Computed values

Crystal & Case & Theory & Remark & Transition-state W–Cl bond length for the bond being broken [angstrom] & ν_imag of the transition state (magnitude, slab frozen) [cm^-1] & net adsorbate charge at the transition state from Bader analysis [e] & Zero-point energy contribution to the forward activation barrier [eV] \\
\hline
reaction WCl5* → WCl4* + Cl* on Si-terminated tetragonal WSi2(112) precovered with 4.8 CH3 per nm² & 1.24 nm² surface supercell & rev-vdW-DF2 & the surface itself rearranges; the layer rearranges into a higher form than its reference, and a lower one may exist; getting through the layer probably has a higher barrier & 3.26 & 76 & -1.00 & -0.01 \\